DFT results

Calculations on an As2 In5 P2 Sb1(010) slab (space group Cm) (film 8.6 angstroms in thickness) with HSE06 yield an EA of 3.74 eV.